1. low-cristobalite SiO2(101) carrying 4.9 single (Q³) SiOH groups per 100 Å², reaction O-H* + AlMe2Cl → O-AlMe2* + HCl (first ligand exchange), 1.63 nm² cell: HSE06-D3(BJ)//r²SCAN+rVV10 with a ωB97M-V cluster correction (remark: not checked against measurements) binding energy of the reactant to the surface (negative if bound) -1.46 eV, E(separated products) − E(separated reactants) -0.82 eV, reaction energy ΔEr before product desorption, referenced to the separated reactants -1.21 eV, energy change on desorption of the product molecule (adsorbed → gas) 0.39 eV
2. diamond-cubic germanium (Fd-3m), nearest-neighbor V(Ge)–P(Ge) pair, net spin 1 μB at charge 0 and 0 μB at charge -1: DD-r²SCAN (remark: the spin is unsure; depends on the cell's size; such values missed their lab check) vertical transition energy for radiative electron capture, initial charge state 0 0.44 eV, vertical excitation energy from the defect level to the CBM, initial charge state -1 0.60 eV, vertical photoluminescence energy for hole capture at charge -1 0.10 eV, Franck-Condon photoionization energy for hole release from charge 0 0.26 eV
3. hydroxylated β-Ga2O3(010) with 5.8 terminal and 5.8 bridging OH/nm², reaction O-H* + Sn(iPr)(NMe2)3 → O-Sn(iPr)(NMe2)2* + HNMe2 (first ligand exchange), 1.37 nm² cell: r²SCAN+rVV10 (remark: not checked against measurements) E_ads of the unreacted molecule (negative = bound) -1.46 eV, energy of reaction between isolated reactants and isolated products -1.37 eV, E_rxn at the most stable site found (separated products vs. separated reactants) -1.57 eV, energy of the adsorbed products relative to the separated reactants, before desorption -1.84 eV, energy needed to release the adsorbed product into the gas phase 0.47 eV
4. Ni monomer on V(110): PBEsol (remark: the same calculation in r2SCAN+rVV10 missed its lab check on barriers) lowest hopping diffusion barrier 0.332 eV
5. the reaction Al(C2H5)3Cl* → Al(C2H5)2Cl* + C2H5* on Al-terminated NiAl(100): optB88-vdW//rev-vdW-DF2 (remark: this method puts whole depositions too far uphill) energy of reaction with all species adsorbed separately -0.87 eV
6. an O vacancy with added H near the interface of SiO2 on the polar faces of GaN, 5.8 Å into the amorphous SiO2 from interface 1, the Ga face, (0001), of GaN against SiO2: r2SCAN (remark: one site in one model; includes a wider rearrangement of the stack; not checked against measurements) energy released on binding a free H atom, with the defect in charge state +1 both before and after 4.17 eV
7. Sb_1 on Rh(110): PBEsol (remark: the same calculation in r2SCAN+rVV10 missed its lab check on barriers) lowest hopping diffusion barrier 0.604 eV, Ed (hopping, second easiest direction) 1.530 eV, adatom–surface atom exchange barrier, Eex 1.153 eV
8. amorphous indium gallium zinc oxide with an atomic ratio of In:Ga:Zn = 2:3:1, O atom (bonded to 2 In and 2 Ga; 2.63 Å from the defect) at an O vacancy with one H 2.1 Å away (charge -1; as H on metal; the missing O was bonded to 1 In and 2 Ga; the metals nearest to the vacant site are Ga at 1.6 Å, Ga at 1.6 Å, In at 2.3 Å, Ga at 3.5 Å and Ga at 3.8 Å): r2SCAN (remark: such values missed their lab check; a learned potential made the glass; metals trap two of the electrons, and in HSE06 such forms are almost never as stable as charge +1; the sign means little, as η is near 1) nuclear quadrupole coupling constant C_Q of ¹⁷O 2.13 MHz, η (EFG) 0.95